First-principles data

Crystal	Symmetry	Theory	Result	experiment
nickel manganese oxide (Ni3MnO4)	Pm-3m, no. 221	r2SCAN+U	calculated bandgap energy 1.56 eV	-
Mn3Si5	P-4n2	DFT-r2SCAN	largest site-resolved magnetic moment 1.77 μB; magnetization 0.12 T; modulus of the electron spin polarization P(E_F) 100 %; energetic preference for ferromagnetism over the lowest-lying alternative ordering 19 meV per magnetic atom	-
ReCoB4	Pmma	DFT-PBEsol	shear modulus G 204 GPa; modulus of elasticity in tension 503 GPa	-
TlCu2GeTe4	I-42m, no. 121	r2SCAN+rVV10	magnetization M 0.00 μB/atom	-
Li2Cu2SiTe4	Pnma, no. 62	DFT-r2SCAN	D_calc 5.11 g/cm³; crystal binding energy relative to isolated atoms 3.16 eV atom⁻¹	-
monoclinic Dy2O3	C2/m, no. 12	DFT (LDA)	formation energy per atom -3.92 eV atom⁻¹	Dy2O3 (cubic, Ia-3): formation enthalpy -1862.7 kJ/mol (298 K)
AgZn2(AsO4)2	P-1	DFT-r2SCAN	bulk modulus B_0 80 GPa	-
Mg2Fe3RhO8	R-3m	r2SCAN+U	magnetization M 0.00 μB/atom	MgRh0.5Fe1.5O4 (alloy, spinel, Fd-3m): saturation moment per atom 0.133 μB (polycrystal)